First-principles data

Compound	Space group	System	Functional	Remark	Ionization energy [eV]
CaMg5Se6	#12	(010) slab, 17.6 Å thick film	HISS+SOC	-	5.86
SrMgSn	#62	(001) slab, 17.5 Å thick film	HSEsol	-	2.43
TiVO4	C2/m	(001) surface, 6.2 Å film	DFT-r2SCAN	-	6.20
TlBr	#194	(10-10) slab, 11.6 Å thick film	sX-LDA	-	5.47
BaPdS2	-	(110) film, ≈11 Å thick, Ba → Ca substitution at the outermost Ba sites	DFT-HSE06	-	5.09
SrAu2SnS4	#23	(010) slab, 19.0 Å thick film	PBEsol+D3	-	5.31
Sr2NiCuP2	#187	(11-20) slab, 4.0 Å thick film	DFT-HSE06	-	3.04
KCl2	#12	(001) slab, 8.8 Å thick film	HLE17	-	8.77
ZrS2Br2	-	sheet	DFT (LDA)	-	6.34
GeSc2Te4	#119	(100) slab, 11.6 Å thick film	DFT-r2SCAN	-	4.98
Rb2MoO2S2	#15	(001) slab, 4.2 Å thick film	DFT-r2SCAN	-	5.75
SrV3O8	#12	(110) slab, 4.7 Å thick film	DFT-PBEsol	-	5.56
NaIO3	Pnma	(100) surface, 9.6 Å film	r2SCAN+rVV10	-	7.30
MgCdS2	#33	(100) slab, 3.5 Å thick film	SCAN	-	6.37
Sb6SeTe8	-	neutral tellurium monovacancy (VTe) (site 2 of 4) in a sheet, 30-atom host supercell	DFT-HSE06	-	5.13
CdI2-type SiS2	#164	sheet, number of layers: 3	r2SCAN+D3(BJ)	-	6.73
As5P	Aem2	sheet, 1 layer	r2SCAN+D3(BJ)	doubtful	4.47
Ge2STe	#11	(100) slab, 17.3 Å thick film	TASK	-	4.43
AlPSiS	#156	sheet, 1L	DFT (LDA)	doubtful	6.46
K3In2Br5	I4/mmm	(110) surface, 6.5 Å film	DFT-r2SCAN	-	4.96
Ba2Cu2O3	-	(100) film, thickness t ≈ 13 Å (ordered-cell indices), Sr substitution at the outermost Ba sites	DFT-HSE06	-	4.88
Ba2TlPCl2	#187	(11-20) slab, 4.4 Å thick film	DFT-r2SCAN	-	2.98
Ac2S2Te	#164	(11-20) slab, 9.7 Å thick film	DFT-r2SCAN	-	4.55
CaBi2O4	#12	(110) slab, 13.3 Å thick film	vdW-DF-C09	-	5.44
SrO	-	(10-11) film, about 15 Å thick, with Se for the outermost O	HSE12	-	7.14
AlPS4	#12	sheet, number of layers: 2	DFT (LDA)	-	6.31
MgCd4Te5	#160	(11-20) slab, 4.6 Å thick film	DFT-PBEsol	-	5.48
Ra2AuO3	#71	(010) slab, 8.9 Å thick film	DFT-r2SCAN	-	3.23
K2TiBr4I2	C2/m	(001) surface, 18.7 Å film	TPSS	-	6.06
K2CaSn2S4	C2/m	(100) surface, 13.0 Å film	HISS	-	4.57
SnGe3	#63	(001) slab, 8.3 Å layer with hydrogen surface passivation	DFT-PBEsol	-	4.43
Sr2Mn2SnO8	#12	(110) slab, 5.2 Å thick film	DFT-PBEsol	-	4.04